| Crystal | Symmetry | Case | Method | Remark | Result |
|---|---|---|---|---|---|
| hexagonal VSi2 (vanadium disilicide) | P6222 | anti-site disordering, long-range order parameter 0.50, where 1 is ordered and 0 random, atoms at rest, averaged over directions | r²SCAN + Kubo-Greenwood on PBEsol geometries | not checked against measurements; the host has few or slow carriers, so it may be off severalfold; the lattice partly rebuilt itself on relaxing; a cell changed shape, which a film might not allow | ρ_res 206 μΩ·cm |
| cubic RhSi (rhodium silicide) | P213 | random vacancies on the Si sublattice, 6.2 per 100 lattice sites, or 12% of the Si sites, atoms at rest, averaged over directions | PBEsol + Kubo-Greenwood | not checked against measurements; unreliable and perhaps mostly an artifact, as the method gives even the perfect crystal a sizable resistivity; the host has few or slow carriers, so it may be off severalfold | ρ_res 143 μΩ·cm; ρ_res/c (c = defect concentration) 23 μΩ cm per % of sites |
| trigonal Ta2N (ditantalum nitride) | P-3m1 | random distribution of S on the N sublattice, 3.0 per 100 lattice sites, or 9% of the N sites, atoms at rest, averaged over directions | PBEsol + Kubo-Greenwood | not checked against measurements | ρ_res 22.8 μΩ·cm; ρ_res/c (c = defect concentration) 7.5 μΩ cm per % of sites |
| cubic RuAl (ruthenium aluminide) | Pm-3m | random vacancies on the Al sublattice, 11.8 per 100 lattice sites, or 24% of the Al sites, atoms at rest, averaged over directions | PBEsol + Kubo-Greenwood | not checked against measurements; run without spin, though such a defect may be magnetic | ρ_res 75.5 μΩ·cm; ρ_res/c (c = defect concentration) 6.4 μΩ cm per % of sites |
| rhombohedral CaSi2 (calcium disilicide) | R-3m | random distribution of Ca on the Si sublattice, 6.1 per 100 lattice sites, or 9% of the Si sites, atoms at rest, averaged over directions | LDA + Kubo-Greenwood on PBEsol geometries | not checked against measurements; the true value may be far higher, owing to localization; the lattice partly rebuilt itself on relaxing; a cell changed shape, which a film might not allow | ρ_res 385 μΩ·cm; ρ_res/c (c = defect concentration) 64 μΩ cm per % of sites |
| cubic Ir (iridium) | Fm-3m | H atoms randomly occupying interstitial sites, 12.0 per 100 lattice sites, atoms at rest, averaged over directions | r²SCAN + Kubo-Greenwood on PBEsol geometries | not checked against measurements; spin-orbit coupling, which is left out, would probably raise it | ρ_res 2.6 μΩ·cm; ρ_res/c (c = defect concentration) 0.22 μΩ cm per % of sites |
| tetragonal Mo2N (dimolybdenum nitride) | I41/amd | random distribution of Cl on the N sublattice, 6.2 per 100 lattice sites, or 19% of the N sites, atoms at rest, averaged over directions | LDA + Kubo-Greenwood on PBEsol geometries | not checked against measurements; the perfect host distorts too; even the perfect host changes shape in PBEsol, so it may not keep this structure; a cell changed shape, which a film might not allow; not fully relaxed | ρ_res 114 μΩ·cm; ρ_res/c (c = defect concentration) 18 μΩ cm per % of sites |
| cubic NiAl (nickel monoaluminide) | Pm-3m | random vacancies on the Ni sublattice, 2.8 per 100 lattice sites, or 6% of the Ni sites, atoms at rest, averaged over directions | LDA + Kubo-Greenwood on PBEsol geometries | not checked against measurements | ρ_res 9.8 μΩ·cm; ρ_res/c (c = defect concentration) 3.5 μΩ cm per % of sites |
| tetragonal Al3Ti (titanium trialuminide) | I4/mmm | O atoms randomly occupying interstitial sites, D022 structure, 12.0 per 100 lattice sites, atoms at rest, averaged over directions | r²SCAN + Kubo-Greenwood on PBEsol geometries | not checked against measurements | ρ_res 184 μΩ·cm; ρ_res/c (c = defect concentration) 15 μΩ cm per % of sites |
| cubic PdAl | P213 | anti-site disordering, long-range order parameter 0.00, where 1 is ordered and 0 random, atoms at rest, averaged over directions | PBEsol + Kubo-Greenwood | not checked against measurements; the lattice partly rebuilt itself on relaxing; a cell changed shape, which a film might not allow | ρ_res 115 μΩ·cm |
| NiSi2 | Fm-3m | randomly placed interstitial C atoms, 5.8 per 100 lattice sites, atoms at rest, averaged over directions | r²SCAN + Kubo-Greenwood on PBEsol geometries | not checked against measurements; many defects may have changed form on relaxing; not fully relaxed | ρ_res 122 μΩ·cm; ρ_res/c (c = defect concentration) 21 μΩ cm per % of sites |
| amorphous-phase Cu80C20 | - | melt-quenched, atoms at rest | r²SCAN + Kubo-Greenwood on PBEsol geometries | this method missed its lab check on glasses; some light atoms bonded to each other; not fully relaxed; a learned potential made the glass | residual dc resistivity 140 μΩ·cm |
| cubic ZrN (zirconium nitride) | Fm-3m | random vacancies on the Zr sublattice, 12.0 per 100 lattice sites, or 24% of the Zr sites, atoms at rest, averaged over directions | LDA + Kubo-Greenwood on PBEsol geometries | not checked against measurements; the cells have too few levels near the Fermi level for a sure extrapolation; the true value may be far higher, owing to localization; it may even be an insulator | ρ_res 1570 μΩ·cm; ρ_res/c (c = defect concentration) 130 μΩ cm per % of sites |
| cubic CoSi2 (cobalt disilicide) | Fm-3m | random distribution of C on the Si sublattice, 2.9 per 100 lattice sites, or 4% of the Si sites, atoms at rest, averaged over directions | r²SCAN + Kubo-Greenwood on PBEsol geometries | not checked against measurements; many defects may have changed form on relaxing | ρ_res 81.4 μΩ·cm; ρ_res/c (c = defect concentration) 28 μΩ cm per % of sites |
| WC | P-6m2 | randomly placed Si atoms on W sites, 11.8 per 100 lattice sites, or 24% of the W sites, atoms at rest, averaged over directions | PBEsol + Kubo-Greenwood | not checked against measurements; the true value may be far higher, owing to localization; some light atoms bonded to each other | ρ_res 399 μΩ·cm; ρ_res/c (c = defect concentration) 34 μΩ cm per % of sites |
| RhAl | Pm-3m | antisite disorder, long-range order parameter 0.75, where 1 is ordered and 0 random, atoms at rest, averaged over directions | r²SCAN + Kubo-Greenwood on PBEsol geometries | not checked against measurements | ρ_res 190 μΩ·cm |
| amorphous-phase Pt2Si | - | melt-quenched, atoms at rest | PBEsol + Kubo-Greenwood | the same calculation in r2SCAN missed its lab check on glasses; even the perfect host changes shape in PBEsol, so it may not keep this structure; a learned potential made the glass | residual dc resistivity 159 μΩ·cm |
| cubic Mo (molybdenum) | Im-3m | random distribution of P on the Mo sublattice, 6.0 per 100 lattice sites, atoms at rest, averaged over directions | PBEsol + Kubo-Greenwood | not checked against measurements | ρ_res 44.1 μΩ·cm; ρ_res/c (c = defect concentration) 7.4 μΩ cm per % of sites |
| tetragonal Re2Al | I4/mmm | random distribution of Al on the Re sublattice, 6.2 per 100 lattice sites, or 9% of the Re sites, atoms at rest, averaged over directions | LDA + Kubo-Greenwood on PBEsol geometries | not checked against measurements | ρ_res 172 μΩ·cm; ρ_res/c (c = defect concentration) 28 μΩ cm per % of sites |
| hexagonal Ti5Si3 (pentatitanium trisilicide) | P63/mcm | random distribution of Si on the Ti sublattice, 6.2 per 100 lattice sites, or 10% of the Ti sites, atoms at rest, averaged over directions | r²SCAN + Kubo-Greenwood on PBEsol geometries | not checked against measurements; the host has few or slow carriers, so it may be off severalfold | ρ_res 183 μΩ·cm; ρ_res/c (c = defect concentration) 29 μΩ cm per % of sites |
| orthorhombic IrSi (iridium monosilicide) | Pnma | random distribution of Ir on the Si sublattice, 6.0 per 100 lattice sites, or 12% of the Si sites, atoms at rest, averaged over directions | PBEsol + Kubo-Greenwood | not checked against measurements; part may come from the host's own distortion; a cell changed shape, which a film might not allow | ρ_res 215 μΩ·cm; ρ_res/c (c = defect concentration) 36 μΩ cm per % of sites |
| cubic AuAl2 (purple plague) | Fm-3m | random vacancies on the Al sublattice, 5.8 per 100 lattice sites, or 9% of the Al sites, atoms at rest, averaged over directions | LDA + Kubo-Greenwood on PBEsol geometries | not checked against measurements; spin-orbit coupling, which is left out, would probably raise it | ρ_res 37.6 μΩ·cm; ρ_res/c (c = defect concentration) 6.5 μΩ cm per % of sites |
| cubic Al3Lu | Pm-3m | random distribution of Lu on the Al sublattice, 5.8 per 100 lattice sites, or 8% of the Al sites, atoms at rest, averaged over directions | PBEsol + Kubo-Greenwood | not checked against measurements | ρ_res 70.9 μΩ·cm; ρ_res/c (c = defect concentration) 12 μΩ cm per % of sites |
| cubic Al2Lu | Fd-3m | random vacancies on the Lu sublattice, 5.9 per 100 lattice sites, or 18% of the Lu sites, atoms at rest, averaged over directions | PBEsol + Kubo-Greenwood | not checked against measurements | ρ_res 88.7 μΩ·cm; ρ_res/c (c = defect concentration) 15 μΩ cm per % of sites |
| TaC | Fm-3m | randomly placed C vacancies, 2.9 per 100 lattice sites, or 6% of the C sites, atoms at rest, averaged over directions | r²SCAN + Kubo-Greenwood on PBEsol geometries | not checked against measurements | ρ_res 43.2 μΩ·cm; ρ_res/c (c = defect concentration) 15 μΩ cm per % of sites |
| TiAl | P4/mmm | randomly placed Ti vacancies, 11.8 per 100 lattice sites, or 24% of the Ti sites, atoms at rest, averaged over directions | LDA + Kubo-Greenwood on PBEsol geometries | not checked against measurements; the lattice partly rebuilt itself on relaxing; a cell changed shape, which a film might not allow; not fully relaxed | ρ_res 201 μΩ·cm; ρ_res/c (c = defect concentration) 17 μΩ cm per % of sites |
| orthorhombic PdSi (palladium monosilicide) | Pnma | random distribution of Si on the Pd sublattice, 6.2 per 100 lattice sites, or 12% of the Pd sites, atoms at rest, averaged over directions | PBEsol + Kubo-Greenwood | not checked against measurements; a cell changed shape, which a film might not allow | ρ_res 106 μΩ·cm; ρ_res/c (c = defect concentration) 17 μΩ cm per % of sites |
| orthorhombic Ni2Si (dinickel silicide) | Pnma | O atoms randomly occupying interstitial sites, 3.1 per 100 lattice sites, atoms at rest, averaged over directions | r²SCAN + Kubo-Greenwood on PBEsol geometries | not checked against measurements | ρ_res 74.3 μΩ·cm; ρ_res/c (c = defect concentration) 24 μΩ cm per % of sites |
| monoclinic CuAl | C2/m | anti-site disordering, long-range order parameter 0.50, where 1 is ordered and 0 random, atoms at rest, averaged over directions | PBEsol + Kubo-Greenwood | not checked against measurements; not fully relaxed | ρ_res 38.3 μΩ·cm |
| PtSi | Pnma | randomly placed Pt vacancies, 6.0 per 100 lattice sites, or 12% of the Pt sites, atoms at rest, averaged over directions | r²SCAN + Kubo-Greenwood on PBEsol geometries | not checked against measurements; the perfect host distorts too; part may come from the host's own distortion | ρ_res 143 μΩ·cm; ρ_res/c (c = defect concentration) 24 μΩ cm per % of sites |
| cubic Cr3Si (trichromium silicide) | Pm-3n | random distribution of Si on the Cr sublattice, 6.2 per 100 lattice sites, or 8% of the Cr sites, atoms at rest, averaged over directions | PBEsol + Kubo-Greenwood | not checked against measurements | ρ_res 74.3 μΩ·cm; ρ_res/c (c = defect concentration) 12 μΩ cm per % of sites |
| CoSi | P213 | randomly placed C atoms on Si sites, 12.0 per 100 lattice sites, or 24% of the Si sites, atoms at rest, averaged over directions | PBEsol + Kubo-Greenwood | not checked against measurements; unreliable and perhaps mostly an artifact, as the method gives even the perfect crystal a sizable resistivity; the host has few or slow carriers, so it may be off severalfold; many defects may have changed form on relaxing; not fully relaxed | ρ_res 411 μΩ·cm; ρ_res/c (c = defect concentration) 34 μΩ cm per % of sites |